Relaxed structures from a DFT study of the Ga vacancy at the Ga core of the Lomer edge dislocation in GaAs (F-43m)

They can include metastable forms and reference structures, such as a clean host or a free molecule. Learned potentials proposed many of the starting structures, and made any amorphous part.

The defect in the dipole's cell (As280Ga279, charge -3), relaxed in r2SCAN:
559
Lattice="19.9079 -20.1493 -2.0116 19.9108 20.1493 1.9971 0 0 16.0337" pbc="T T T"
As 10.616 -5.152 -0.234
Ga 19.958 -18.006 -0.012
As 22.055 -16.572 -0.015
As 18.093 -16.5 -0.009
Ga 24.426 -12.28 -0.011
Ga 20.438 -12.237 -0.008
Ga 16.53 -12.14 -0.01
Ga 12.624 -11.989 -0.005
As 26.503 -10.886 -0.012
As 18.519 -10.752 -0.009
As 22.449 -10.801 -0.009
As 10.615 -10.681 -0.006
As 14.624 -10.677 -0.011
Ga 8.787 -6.632 0.016
Ga 12.445 -6.632 0.015
Ga 16.432 -6.547 -0.022
Ga 20.328 -6.46 -0.014
Ga 24.366 -6.457 -0.012
Ga 28.479 -6.386 -0.011
Ga 32.572 -6.387 -0.012
As 6.819 -5.238 -0.006
As 14.411 -5.237 -0.008
As 18.297 -5.027 -0.014
As 22.286 -5.022 -0.012
As 26.349 -4.977 -0.01
As 34.7 -4.977 -0.017
As 30.525 -4.875 -0.012
Ga 5.594 -0.825 -0.004
Ga 15.637 -0.824 -0.008
Ga 1.573 -0.739 -0.002
Ga 19.659 -0.739 -0.01
Ga 23.711 -0.7 -0.008
Ga 37.341 -0.698 -0.018
Ga 27.776 -0.631 -0.013
Ga 33.273 -0.63 -0.014
Ga 9.414 -1.181 0.071
Ga 11.818 -1.18 0.072
Ga 10.616 -4.114 1.913
As 19.563 -19.405 1.994
Ga 18.303 -15.087 1.995
Ga 22.259 -15.144 1.991
As 20.337 -13.663 1.995
As 24.343 -13.735 1.992
As 16.473 -13.524 1.994
Ga 10.615 -9.358 2.014
Ga 22.444 -9.351 1.993
Ga 26.495 -9.396 1.992
Ga 30.525 -9.397 1.992
Ga 14.599 -9.329 1.993
Ga 18.505 -9.35 1.991
As 8.632 -8.018 1.995
As 12.598 -8.019 1.994
As 16.548 -7.924 1.987
As 20.448 -7.891 1.991
As 24.456 -7.922 1.993
As 28.501 -7.886 1.993
Ga 6.87 -3.869 1.991
Ga 14.362 -3.868 1.989
Ga 18.136 -3.62 1.996
Ga 22.114 -3.591 1.994
Ga 26.221 -3.517 1.995
Ga 34.829 -3.517 1.988
Ga 30.525 -3.371 1.99
As 8.818 -2.533 2.015
As 12.413 -2.534 2.016
As 5.145 -2.215 2.001
As 16.086 -2.214 1.997
As 20.028 -2.146 1.994
As 24.047 -2.122 1.996
As 37.003 -2.12 1.986
As 28.212 -2.017 1.991
As 32.837 -2.017 1.99
Ga 8.192 1.916 2.01
Ga 13.041 1.917 2.008
Ga 4.069 2.092 2
Ga 17.164 2.092 1.993
Ga 21.183 2.142 1.995
Ga 25.1 2.208 1.993
Ga 35.951 2.208 1.99
Ga 28.79 2.66 1.994
Ga 32.26 2.66 1.988
As 10.617 3.114 2.002
As 6.247 3.473 2.002
As 14.986 3.472 2
As 19.086 3.577 1.995
As 23.048 3.649 1.994
As 26.765 3.917 1.994
As 34.285 3.916 1.989
As 30.525 4.259 1.992
Ga 8.599 7.724 2.001
Ga 12.635 7.724 2.001
Ga 16.716 7.869 2
Ga 20.703 7.912 1.996
Ga 24.61 8.009 1.994
Ga 28.517 8.16 1.994
As 10.617 9.245 2
As 14.638 9.263 2
As 18.692 9.349 1.996
As 22.621 9.398 1.995
As 26.516 9.472 1.99
Ga 24.709 13.602 1.98
Ga 16.776 13.693 1.996
Ga 20.813 13.689 1.991
As 18.855 15.128 1.995
As 22.845 15.122 1.989
Ga 19.953 -18.003 3.999
As 22.047 -16.565 3.998
As 18.087 -16.497 4.001
Ga 24.426 -12.28 3.997
Ga 20.441 -12.238 3.998
Ga 16.537 -12.146 4
Ga 12.632 -11.998 4.006
As 26.503 -10.887 3.996
As 18.522 -10.752 3.996
As 22.45 -10.8 3.998
As 10.615 -10.701 4.013
As 14.63 -10.682 3.998
Ga 8.653 -6.685 4.002
Ga 12.577 -6.684 4
Ga 16.48 -6.566 4
Ga 20.356 -6.47 3.999
Ga 24.379 -6.461 3.998
Ga 28.481 -6.387 3.996
Ga 32.569 -6.388 3.995
As 10.615 -5.346 3.995
As 6.743 -5.231 4
As 14.488 -5.23 3.998
As 18.339 -5.037 4
As 22.31 -5.026 3.998
As 26.36 -4.978 4
As 34.69 -4.978 3.993
As 30.525 -4.873 3.996
Ga 9.401 -1.249 4.006
Ga 11.83 -1.25 4.007
Ga 5.566 -0.826 4.006
Ga 15.666 -0.825 4.002
Ga 1.551 -0.741 4.007
Ga 19.681 -0.741 4
Ga 23.724 -0.701 4.001
Ga 37.327 -0.7 3.991
Ga 27.788 -0.633 3.996
Ga 33.261 -0.632 3.996
As 7.76 0.528 4.006
As 13.471 0.528 4.004
As 3.69 0.694 4.008
As 17.542 0.695 4.001
As 21.578 0.743 4.002
As 25.603 0.829 3.997
As 35.449 0.83 3.994
As 29.279 1.323 3.999
As 31.77 1.323 3.993
Ga 10.617 4.639 4.006
Ga 6.403 4.916 4.007
Ga 14.831 4.916 4.004
Ga 18.882 5.005 4.001
Ga 22.838 5.062 3.998
Ga 26.678 5.291 3.998
Ga 34.372 5.29 3.993
Ga 30.526 5.559 3.997
As 8.582 6.218 4.005
As 12.651 6.218 4.004
As 16.798 6.413 4.003
As 20.804 6.486 3.998
As 24.666 6.626 3.998
As 28.516 6.821 3.997
As 32.535 6.822 3.995
Ga 14.647 10.753 4.004
Ga 18.697 10.799 3.998
Ga 22.636 10.8 3.995
Ga 26.542 10.82 3.993
As 16.685 12.228 4
As 24.593 12.225 3.988
As 12.641 12.263 4.004
As 20.692 12.259 3.996
Ga 23.007 16.529 4
Ga 19.028 16.559 4.002
As 21.114 18.003 3.999
As 19.563 -19.405 6.004
Ga 18.304 -15.086 6.007
Ga 22.258 -15.142 6.005
As 20.336 -13.659 6.007
As 24.342 -13.734 6.002
As 16.474 -13.524 6.006
Ga 18.52 -9.36 6.004
Ga 22.452 -9.355 6.004
Ga 26.498 -9.396 6
Ga 30.525 -9.398 6.001
Ga 10.615 -9.346 6.008
Ga 14.615 -9.34 6.006
As 8.612 -8.022 6.009
As 12.617 -8.022 6.007
As 16.567 -7.936 6.006
As 20.46 -7.897 6.004
As 24.463 -7.924 6.003
As 28.503 -7.885 6.001
Ga 10.615 -4.036 6.008
Ga 6.854 -3.877 6.01
Ga 14.377 -3.877 6.007
Ga 18.149 -3.624 6.006
Ga 22.123 -3.593 6.003
Ga 26.225 -3.518 6.005
Ga 34.825 -3.517 5.998
Ga 30.525 -3.37 6.001
As 8.791 -2.514 6.008
As 12.44 -2.515 6.009
As 5.134 -2.218 6.011
As 16.097 -2.218 6.007
As 20.038 -2.147 6.005
As 24.052 -2.122 6.006
As 36.998 -2.12 5.996
As 28.214 -2.017 6.002
As 32.835 -2.017 6.001
Ga 8.186 1.911 6.01
Ga 13.047 1.911 6.008
Ga 4.06 2.101 6.012
Ga 17.173 2.101 6.005
Ga 21.188 2.146 6.006
Ga 25.104 2.206 6.002
Ga 35.947 2.206 5.999
Ga 28.79 2.661 6.005
Ga 32.26 2.66 5.998
As 10.616 3.112 6.009
As 6.243 3.472 6.01
As 14.989 3.472 6.007
As 19.094 3.584 6.008
As 23.053 3.652 6.004
As 26.765 3.917 6.003
As 34.285 3.916 5.997
As 30.525 4.258 6.001
Ga 8.599 7.724 6.008
Ga 12.635 7.724 6.008
Ga 16.716 7.868 6.007
Ga 20.7 7.911 6.002
Ga 24.604 8.004 6.003
Ga 28.509 8.151 6.005
As 10.617 9.244 6.008
As 14.639 9.262 6.009
As 18.691 9.349 6.003
As 22.619 9.398 6
As 26.51 9.467 5.999
Ga 24.661 13.583 6.001
Ga 16.763 13.689 6.006
Ga 20.785 13.679 6.004
As 18.832 15.124 6.005
As 22.802 15.112 6.003
Ga 19.959 -18.006 8.01
As 22.055 -16.57 8.01
As 18.093 -16.499 8.012
Ga 24.426 -12.279 8.006
Ga 20.439 -12.236 8.012
Ga 16.536 -12.144 8.011
Ga 12.632 -11.997 8.009
As 26.504 -10.886 8.005
As 22.45 -10.799 8.011
As 10.615 -10.7 8.004
As 14.629 -10.681 8.015
As 18.521 -10.749 8.014
Ga 8.653 -6.685 8.017
Ga 12.577 -6.684 8.015
Ga 16.48 -6.566 8.013
Ga 20.356 -6.47 8.01
Ga 24.379 -6.461 8.008
Ga 28.482 -6.388 8.007
Ga 32.569 -6.388 8.006
As 10.615 -5.347 8.022
As 6.743 -5.231 8.019
As 14.488 -5.231 8.016
As 18.339 -5.037 8.011
As 22.31 -5.026 8.009
As 26.36 -4.978 8.01
As 34.69 -4.978 8.003
As 30.525 -4.873 8.006
Ga 9.401 -1.249 8.01
Ga 11.83 -1.249 8.011
Ga 5.566 -0.826 8.015
Ga 15.665 -0.825 8.011
Ga 1.551 -0.741 8.017
Ga 19.681 -0.741 8.01
Ga 23.724 -0.701 8.011
Ga 37.327 -0.7 8.001
Ga 27.788 -0.633 8.007
Ga 33.261 -0.632 8.006
As 7.76 0.528 8.013
As 13.471 0.528 8.011
As 3.69 0.694 8.016
As 17.541 0.695 8.009
As 21.578 0.743 8.012
As 25.602 0.83 8.008
As 35.449 0.83 8.005
As 29.278 1.323 8.009
As 31.77 1.323 8.003
Ga 10.617 4.639 8.011
Ga 6.402 4.917 8.013
Ga 14.831 4.917 8.01
Ga 18.883 5.007 8.014
Ga 22.836 5.063 8.009
Ga 26.674 5.286 8.009
Ga 34.376 5.285 8.004
Ga 30.526 5.557 8.006
As 8.582 6.218 8.012
As 12.652 6.219 8.012
As 16.8 6.414 8.013
As 20.805 6.49 8.01
As 24.665 6.626 8.01
As 28.512 6.814 8.007
As 32.539 6.814 8.005
Ga 14.644 10.753 8.013
Ga 18.689 10.794 8.01
Ga 22.621 10.789 8.009
Ga 26.526 10.808 8.007
As 16.679 12.226 8.011
As 24.574 12.213 8.007
As 12.638 12.264 8.013
As 20.68 12.253 8.01
Ga 22.993 16.525 8.009
Ga 19.019 16.557 8.011
As 21.104 18.003 8.01
As 19.577 -19.41 10.015
Ga 18.303 -15.085 10.015
Ga 22.259 -15.14 10.011
As 20.336 -13.661 10.014
As 24.344 -13.734 10.01
As 16.473 -13.523 10.016
Ga 10.615 -9.357 10.003
Ga 22.444 -9.35 10.016
Ga 26.495 -9.396 10.01
Ga 30.525 -9.397 10.01
Ga 14.598 -9.328 10.021
Ga 18.505 -9.349 10.019
As 8.632 -8.018 10.024
As 12.598 -8.018 10.022
As 16.548 -7.924 10.026
As 20.448 -7.89 10.018
As 24.456 -7.922 10.014
As 28.501 -7.886 10.01
Ga 6.869 -3.869 10.028
Ga 14.362 -3.869 10.026
Ga 18.136 -3.62 10.015
Ga 22.114 -3.591 10.012
Ga 26.221 -3.518 10.014
Ga 34.829 -3.517 10.008
Ga 30.525 -3.371 10.012
As 8.818 -2.533 10.002
As 12.413 -2.534 10.002
As 5.145 -2.215 10.021
As 16.086 -2.214 10.016
As 20.028 -2.146 10.015
As 24.047 -2.122 10.016
As 37.003 -2.12 10.007
As 28.212 -2.017 10.013
As 32.837 -2.017 10.012
Ga 8.191 1.917 10.009
Ga 13.041 1.917 10.007
Ga 4.069 2.093 10.024
Ga 17.164 2.093 10.017
Ga 21.183 2.143 10.018
Ga 25.099 2.207 10.013
Ga 35.953 2.207 10.01
Ga 28.789 2.66 10.015
Ga 32.26 2.659 10.009
As 10.617 3.114 10.015
As 6.247 3.474 10.017
As 14.986 3.473 10.015
As 19.087 3.578 10.02
As 23.048 3.65 10.014
As 26.764 3.915 10.015
As 34.286 3.915 10.01
As 30.525 4.257 10.011
Ga 8.599 7.724 10.016
Ga 12.635 7.725 10.016
Ga 16.716 7.869 10.017
Ga 20.702 7.914 10.016
Ga 24.604 8.005 10.015
Ga 28.509 8.152 10.008
As 10.617 9.245 10.017
As 14.638 9.263 10.018
As 18.691 9.35 10.016
As 22.62 9.4 10.018
As 26.511 9.468 10.016
Ga 24.661 13.583 10.014
Ga 16.763 13.689 10.016
Ga 20.785 13.679 10.015
As 18.832 15.124 10.016
As 22.802 15.112 10.014
Ga 10.615 -4.114 10.104
Ga 9.413 -1.18 11.945
Ga 11.817 -1.181 11.945
Ga 19.958 -18.002 12.016
As 22.052 -16.565 12.015
As 18.092 -16.497 12.019
Ga 24.426 -12.28 12.015
Ga 20.439 -12.237 12.018
Ga 16.53 -12.14 12.02
Ga 12.624 -11.988 12.02
As 26.503 -10.886 12.014
As 18.52 -10.752 12.019
As 22.449 -10.8 12.018
As 10.615 -10.681 12.023
As 14.624 -10.677 12.024
Ga 8.786 -6.632 12.003
Ga 12.444 -6.631 12
Ga 16.432 -6.547 12.034
Ga 20.328 -6.46 12.023
Ga 24.366 -6.457 12.018
Ga 28.479 -6.386 12.014
Ga 32.572 -6.387 12.013
As 6.819 -5.238 12.025
As 14.411 -5.237 12.023
As 18.296 -5.027 12.025
As 22.286 -5.021 12.019
As 26.349 -4.977 12.019
As 34.7 -4.976 12.012
As 30.525 -4.875 12.015
Ga 5.594 -0.825 12.025
Ga 15.637 -0.824 12.02
Ga 1.573 -0.739 12.027
Ga 19.659 -0.739 12.019
Ga 23.711 -0.7 12.021
Ga 37.341 -0.698 12.011
Ga 27.776 -0.631 12.017
Ga 33.273 -0.63 12.016
As 7.745 0.549 12.022
As 13.486 0.549 12.02
As 3.707 0.684 12.033
As 17.525 0.685 12.026
As 21.564 0.738 12.023
As 25.592 0.829 12.017
As 35.46 0.829 12.014
As 29.277 1.32 12.018
As 31.771 1.319 12.012
Ga 10.617 4.64 12.019
Ga 6.404 4.918 12.021
Ga 14.829 4.917 12.018
Ga 18.882 5.009 12.021
Ga 22.838 5.064 12.018
Ga 26.678 5.292 12.018
Ga 34.372 5.291 12.012
Ga 30.526 5.559 12.014
As 8.582 6.219 12.021
As 12.651 6.22 12.02
As 16.798 6.414 12.021
As 20.805 6.489 12.018
As 24.667 6.627 12.02
As 28.516 6.822 12.016
As 32.535 6.822 12.014
Ga 14.647 10.753 12.022
Ga 18.697 10.799 12.021
Ga 22.636 10.801 12.024
Ga 26.542 10.821 12.022
As 16.685 12.228 12.022
As 24.593 12.226 12.027
As 12.641 12.263 12.021
As 20.692 12.259 12.023
Ga 23.007 16.529 12.018
Ga 19.028 16.559 12.02
As 21.114 18.003 12.02
As 10.614 -5.152 12.251
As 19.577 -19.411 14.016
Ga 18.302 -15.085 14.022
Ga 22.259 -15.14 14.019
As 20.336 -13.661 14.022
As 24.343 -13.734 14.019
As 16.472 -13.523 14.022
Ga 18.505 -9.353 14.022
Ga 22.444 -9.352 14.021
Ga 26.495 -9.395 14.018
Ga 30.525 -9.397 14.018
Ga 10.615 -9.323 14.025
Ga 14.577 -9.315 14.023
As 8.632 -7.98 14.026
As 12.597 -7.98 14.024
As 16.547 -7.934 14.023
As 20.447 -7.893 14.021
As 24.455 -7.922 14.02
As 28.501 -7.884 14.018
Ga 7.233 -3.91 14.027
Ga 13.997 -3.91 14.024
Ga 17.974 -3.614 14.022
Ga 22.048 -3.587 14.02
Ga 26.193 -3.515 14.022
Ga 34.856 -3.513 14.015
Ga 30.525 -3.361 14.018
As 9.308 -2.532 14.025
As 11.922 -2.531 14.026
As 5.419 -2.257 14.027
As 15.811 -2.255 14.023
As 19.913 -2.159 14.021
As 23.998 -2.126 14.023
As 37.052 -2.124 14.013
As 28.188 -2.017 14.019
As 32.86 -2.017 14.018
Ga 8.192 1.922 14.026
Ga 13.041 1.922 14.024
Ga 4.066 2.101 14.029
Ga 17.167 2.102 14.022
Ga 21.183 2.146 14.023
Ga 25.101 2.209 14.02
Ga 35.951 2.21 14.016
Ga 28.79 2.66 14.021
Ga 32.259 2.66 14.015
As 10.617 3.116 14.025
As 6.247 3.477 14.027
As 14.986 3.477 14.024
As 19.089 3.583 14.025
As 23.049 3.651 14.021
As 26.766 3.918 14.021
As 34.284 3.917 14.016
As 30.525 4.259 14.018
Ga 8.599 7.724 14.026
Ga 12.635 7.724 14.026
Ga 16.715 7.869 14.025
Ga 20.702 7.913 14.022
Ga 24.61 8.009 14.023
Ga 28.517 8.161 14.019
As 10.617 9.245 14.026
As 14.638 9.263 14.027
As 18.692 9.349 14.023
As 22.621 9.398 14.023
As 26.516 9.472 14.025
Ga 24.709 13.603 14.036
Ga 16.776 13.693 14.026
Ga 20.813 13.689 14.029
As 18.855 15.129 14.026
As 22.844 15.122 14.028
As 7.745 0.549 16.031
As 13.486 0.549 16.029
As 3.707 0.684 16.024
As 17.525 0.684 16.017
As 21.564 0.737 16.024
As 25.592 0.829 16.023
As 35.459 0.83 16.02
As 29.277 1.32 16.025
As 31.771 1.32 16.018
Ga 10.617 4.64 16.032
Ga 6.404 4.918 16.033
Ga 14.829 4.917 16.03
Ga 18.883 5.008 16.029
Ga 22.838 5.064 16.025
Ga 26.68 5.292 16.025
Ga 34.371 5.292 16.019
Ga 30.526 5.561 16.022
As 8.582 6.219 16.031
As 12.651 6.219 16.03
As 16.798 6.414 16.03
As 20.805 6.489 16.026
As 24.667 6.627 16.026
As 28.516 6.823 16.023
As 32.534 6.824 16.021
Ga 14.647 10.754 16.03
Ga 18.697 10.797 16.027
Ga 22.635 10.796 16.026
Ga 26.563 10.834 16.024
As 16.686 12.227 16.028
As 24.594 12.215 16.025
As 12.641 12.264 16.03
As 20.693 12.256 16.026
Ga 23.167 16.534 16.025
Ga 19.094 16.562 16.028
As 21.228 17.99 16.026
